DFT results

With DFT (r2SCAN), we obtain for Zn2RbF6 (P-31m) an abs. cross section per particle volume (small sphere in water, 400–700 nm) of 15 μm²/μm³ and an abs. cross section per particle volume (small sphere in water, 700–1350 nm) of 7.7 μm²/μm³.
With hybrid DFT (HSE06), we obtain for Al2AmCmO6 (Imm2) a theoretical minimum direct energy gap of 3.15 eV.
With DFT (r2SCAN), we obtain for Zn2Pd2ScLa (P-3m1) a shear modulus μ of 19.0 GPa, a modulus of elasticity of 53.1 GPa, a lateral contraction ratio ν of 0.40, a calculated density of 7.37 g/cm^3, a bulk modulus (K) of 82.2 GPa and an A_U of 0.60.
Calculations on Sn2InIr (Cmcm) with DFT (r2SCAN) yield a R(450 nm) of 55 %, a R(550 nm) of 56 %, a R(633 nm) of 59 % and a R(650 nm) of 58 %.
Calculations on Po2Se3 (C2/m) with r2SCAN+rVV10 yield an ω_p of 4.01 eV, a root mean square (RMS) electron velocity on the Fermi surface of 7.90 ×10⁵ m/s, a figure of merit ρ_0λ of 26.2 ×10⁻¹⁶ Ω m², a plasma frequency along the direction where it is lowest of 1.19 eV, a highest plasma frequency ω_p in any direction of 5.88 eV and a ρλ along the most favorable axis of 13.2 ×10⁻¹⁶ Ω m².
Calculations on Nb2FeRuSb2 (Pm) with hybrid DFT (HSE06) yield a theoretical E_gap of 1.02 eV.
Calculations on AlLiSe2 (Pna2_1) with DFT (r2SCAN) yield a bulk modulus divided by modulus of rigidity of 2.01, a longitudinal acoustic velocity of 4.40 km/s, a shear wave velocity of 2.41 km/s, an average sound speed v_avg of 2.68 km/s, a Debye temperature θ_D of 280 K and a minimum phonon thermal conductivity of 0.63 W m-1 K-1.
Calculations on Y2CaF8 (Fmm2) with DFT (r2SCAN) yield an electron effective mass of 0.65 m0.
With hybrid DFT (HSE06), we obtain for ordered SnI1.75Br0.25 (P3m1) a theoretical E_gap of 2.20 eV.
With r2SCAN+U, we obtain for Mn2BO3F (Pnma) a C44 of 24.1 GPa, a C55 of 55.9 GPa and a C66 of 30.1 GPa.
Calculations on Pt9V2Sc (P4/mmm) with DFT (r2SCAN) yield a V/N of 15.1 Å³ per atom.
With r2SCAN+rVV10 shifted to the HSE06 gap, we obtain for TiHgCs2S4 (Fddd) a threshold energy for direct absorption of 1 per micrometer of 3.63 eV, a theoretical absorption onset energy minus bandgap of 0.17 eV, a threshold energy for direct absorption of 10 per micrometer of 3.85 eV, a direct absorption coefficient at 589 nm of 0.00 per μm and a maximum theoretical PV efficiency for a 0.5-micrometer-thick absorber (direct absorption only) of 0.8 %.
Calculations on PuCl5F (Imm2) with r2SCAN+rVV10 yield a NN Cl–Cl separation of 2.29 angstrom, a Pu–F nearest-neighbor distance of 2.30 angstrom and a Pu–Cl nearest-neighbor distance of 2.48 angstrom.
With DFT (r2SCAN), we obtain for LaSc2Ga (P4/mmm) a Sc–Ga nearest-neighbor distance of 2.92 angstrom and a NN La–La separation of 3.40 angstrom.
Calculations on Ti4Ni2O (Fd-3m) with DFT (r2SCAN) yield a magnetic polarization J of 0.40 T and a spin polarization ratio at the Fermi level of 42 %.
With DFT (r2SCAN), we obtain for CoRhZnSn (F-43m) a Co 3d projected DOS at the Fermi level (states/eV per Co atom) of 0.36, a Rh 4d projected DOS at the Fermi level (states/eV per Rh atom) of 0.31, a Zn 3d projected DOS at the Fermi level (states/eV per Zn atom) of 0.011, a Sn 5s projected DOS at the Fermi level (states/eV per Sn atom) of 0.022 and a Sn 5p projected DOS at the Fermi level (states/eV per Sn atom) of 0.23.
Calculations on In2IrLa3 (Cmmm) with DFT (r2SCAN) yield a hyperbolic bandwidth of 0.00 eV and an average interband ε₂ between 800 and 2500 nm of 32.
With DFT (r2SCAN), we obtain for garnet-type W2Nd3Li3O12 a C11 of 240 GPa, a C12 of 82.7 GPa and a C44 of 71.3 GPa.
Calculations on Sc3Ga2Al4 (C2/m) with DFT (r2SCAN) yield a ΔH_f of -0.55 eV/atom.
Calculations on GaPd6Ba2Ge (C2/m) with DFT (r2SCAN) yield a principal EFG component V_zz at the Ba site of 2.92 ×10²¹ V/m², a η_Q(Ba) of 0.78, a magnitude of e²qQ/h at the Ba site of 16.7 MHz, a highest-frequency Ba NQR line of 9.14 MHz, a principal EFG component V_zz at the Ga site of -13.4 ×10²¹ V/m² and a η_Q(Ga) of 0.15.
Calculations on PdSc3O (I4/mcm) with DFT (r2SCAN) yield a principal EFG component V_zz at the O site of 0.19 ×10²¹ V/m², a η_Q(O) of 0.00, a magnitude of e²qQ/h at the O site of 0.116 MHz and a highest-frequency O NQR line of 0.035 MHz.
Calculations on Al3OsU2 (P6_3/mmc) with DFT (r2SCAN) yield a ΔH_f of -0.40 eV/atom.
Calculations on CuV2Te2O10 (P-1) with r2SCAN shifted to the HSE06 gap yield a threshold energy for direct absorption of 1 per micrometer of 3.04 eV, a theoretical absorption onset energy minus bandgap of 0.05 eV, a threshold energy for direct absorption of 10 per micrometer of 3.45 eV, a direct absorption coefficient at 589 nm of 0.00 per μm and a maximum theoretical PV efficiency for a 0.5-micrometer-thick absorber (direct absorption only) of 3.3 %.
With DFT (r2SCAN), we obtain for AuZrSc2N (P4/mmm) a CIELAB lightness of 76, a color coordinate a* of -5, a b* of -5 and a CIELAB chroma of 7.